Within LDA, the (1 1 0) AuPt<sub>2</sub>Fe surface in P4/mmm (film 3.9 angstroms in thickness) (remark: doubtful: it includes the strain energy of another functional's geometry) is found to have a specific surface energy of 2.31 J/m2.

Within DD-PBE0, a neutral tellurium vacancy (next to 6 Ge) in Sn<sub>2</sub>Ge<sub>2</sub>STe<sub>3</sub> in R3m (32-atom host supercell) is found to have a calculated largest E<sub>g</sub> near the Fermi energy of 0.496 eV and a calculated electronic gap between occupied and empty levels of 0.496 eV.